DFT results

LuH2Br (space group No. 166) was studied in r2SCAN+D4+SOC, where its average electron effective mass equals 0.63 mₑ.